Sn-for-W substitution in a freestanding 2H-phase WSe₂ monolayer
functional: dielectric-dependent range-separated hybrid r²SCAN
remark: such values missed their lab check
charge-state transition level (1+/0) referenced to the VBM: 0.56 eV
charge-state transition level (1+/0) under the CBM: 2.02 eV
charge-state transition energy E(+1/0) on the absolute vacuum scale: -5.21 eV
charge-state transition level (0/1-) referenced to the VBM: 1.36 eV
charge-state transition level (0/1-) under the CBM: 1.22 eV
charge-state transition energy E(0/-1) on the absolute vacuum scale: -4.41 eV

diamond cubic Si (Fd-3m), interstitial H, in its lowest form at each charge
functional: DD-r²SCAN
charge-state transition level (1+/1-) referenced to the VBM: 0.76 eV
pressure coefficient of ε(+1/-1) − EV: -27 meV/GPa
d(EC − ET)/dp, +1/-1 level: 10 meV/GPa

diamond (C), substitutional Nb (Nb_C)
functional: r²SCAN with HSE06 band edges
remark: less sure for a partly filled d or f shell; the host's gap may be too narrow
charge-state transition level (1+/0) referenced to the VBM: 2.53 eV
charge-state transition level (1+/0) under the CBM: 2.77 eV

β-Si3N4 (P63/m), P on Si's site next to interstitial O, in its lowest form at each charge
functional: HSE06 hybrid DFT
remark: not checked against measurements
charge-state transition level (0/1-) referenced to the VBM: 1.62 eV
pressure coefficient of ε(0/-1) − EV: 0 meV/GPa
d(EC − ET)/dp, 0/-1 level: 14 meV/GPa

rhombohedral GaInZnO₄ (#160), Pb on the Ga site (Pb_Ga)
functional: HSE06 hybrid DFT
remark: spin-orbit coupling matters here, and is left out; a lower state may be missing; a charge may not be stable; the host's gap may be too narrow; this method missed its lab check
charge-state transition level (1+/0) referenced to the VBM: 2.59 eV
charge-state transition level (1+/0) under the CBM: 0.44 eV
charge-state transition level (0/1-) referenced to the VBM: 2.73 eV
charge-state transition level (0/1-) under the CBM: 0.31 eV

monoclinic HfO2 (P21/c), Be on Hf's site, net spin 1 μB at charge -1 and 0 μB at charge -2
functional: HISS
remark: it has rearranged away from the named sites; one charge is never the lowest (negative U); this method missed its lab check
charge-state transition level (1-/2-) referenced to the VBM: 1.47 eV
charge-state transition level (1-/2-) under the CBM: 5.11 eV

wurtzite AlN (P63mc), Ca on Al's site, net spin 2 μB at charge +1 and 1 μB at charge 0
functional: HISS
remark: this method missed its lab check
charge-state transition level (1+/0) referenced to the VBM: 0.91 eV
charge-state transition level (1+/0) under the CBM: 5.71 eV

corundum (Al₂O₃), interstitial Ru (Ruᵢ), net spin moment: 1 μB for charge -1, 0 μB for charge -2
functional: DD-r²SCAN
remark: one charge is never the lowest (negative U)
charge-state transition level (1-/2-) referenced to the VBM: 7.67 eV
charge-state transition level (1-/2-) under the CBM: 2.48 eV

alpha-Ge, substitutional Se (Se_Ge)
functional: DD-RSH-CAM
remark: an unsure finite-size correction; spin-orbit coupling matters here, and is left out; this method missed its lab check
charge-state transition level (1+/0) referenced to the VBM: 0.50 eV
charge-state transition level (1+/0) under the CBM: 0.21 eV
measured: Ge (Fd-3m): defect level below the conduction band = 0.28 eV (for Se, 300 K, donor)

monoclinic ZrO₂ (#14), interstitial H (Hᵢ), spin-polarized, total moment 1 μB at charge state 0 and 0 μB at charge state -1, not the lowest-energy structure but a metastable one at charge state 0
functional: HSE06 hybrid DFT
remark: one charge is never the lowest (negative U)
charge-state transition level (0/1-) referenced to the VBM: 2.56 eV
charge-state transition level (0/1-) under the CBM: 2.73 eV

H-for-Se substitution in a freestanding 2H-phase MoSe₂ monolayer
functional: dielectric-dependent range-separated hybrid r²SCAN
remark: such values missed their lab check
charge-state transition level (1+/0) referenced to the VBM: 0.77 eV
charge-state transition level (1+/0) under the CBM: 1.67 eV
charge-state transition energy E(+1/0) on the absolute vacuum scale: -5.22 eV
charge-state transition level (0/1-) referenced to the VBM: 1.61 eV
charge-state transition level (0/1-) under the CBM: 0.82 eV
charge-state transition energy E(0/-1) on the absolute vacuum scale: -4.37 eV

sellaite (MgF₂), Si on the F site (Si_F)
functional: HSE06 hybrid DFT
remark: the host's gap may be too narrow
charge-state transition level (0/1-) referenced to the VBM: 7.81 eV
charge-state transition level (0/1-) under the CBM: 1.65 eV
charge-state transition level (1-/2-) referenced to the VBM: 8.34 eV
charge-state transition level (1-/2-) under the CBM: 1.13 eV

4H-SiC, Nb on the C site (Nb_C), site 2a, first coordination shell 4 × Si, average site–Si distance 1.89 Å
functional: DD-RSH-CAM
remark: less sure for a partly filled d or f shell
charge-state transition level (3+/2+) referenced to the VBM: 0.41 eV
charge-state transition level (3+/2+) under the CBM: 2.93 eV
charge-state transition level (2+/1+) referenced to the VBM: 1.43 eV
charge-state transition level (2+/1+) under the CBM: 1.90 eV

monoclinic ordered Hf₀.₅Zr₀.₅O₂ (#4), W on the Hf site (W_Hf), ordered alloy
functional: DD-RSH-CAM
remark: spin-orbit coupling matters here, and is left out; less sure for a partly filled d or f shell
charge-state transition level (2+/1+) referenced to the VBM: 3.61 eV
charge-state transition level (2+/1+) under the CBM: 3.14 eV
charge-state transition level (1+/0) referenced to the VBM: 3.92 eV
charge-state transition level (1+/0) under the CBM: 2.82 eV
charge-state transition level (0/1-) referenced to the VBM: 5.25 eV
charge-state transition level (0/1-) under the CBM: 1.49 eV

beta-Ga2O3 (C2/m), C on O's site next to C on O's site, in its lowest form at each charge
functional: DD-r²SCAN
remark: not checked against measurements
charge-state transition level (2+/1+) referenced to the VBM: 3.55 eV
pressure coefficient of ε(+2/+1) − EV: -12 meV/GPa
d(EC − ET)/dp, +2/+1 level: 56 meV/GPa

Sn on B's site beside Cl on N's site in free-standing monolayer h-BN
functional: HSE06 hybrid DFT
remark: such values missed their lab check
charge-state transition level (1+/0) referenced to the VBM: 1.25 eV
charge-state transition energy E(+1/0) on the absolute vacuum scale: -5.32 eV
charge-state transition level (0/1-) referenced to the VBM: 3.57 eV
charge-state transition energy E(0/-1) on the absolute vacuum scale: -2.99 eV